First-principles data

Crystal, Symmetry, Theory, E_form [eV per atom]
Cu7AuO4, "C2/m, monoclinic", DFT (PBE), -0.3